Computed values

Task: estimate the WC result for a (001)-oriented AgAsPbS3 surface in P21/c, No. 14 (7.3 Å film) (remark: doubtful: it includes the strain energy of another functional's geometry).
Answer: γ_surf 0.30 J m⁻²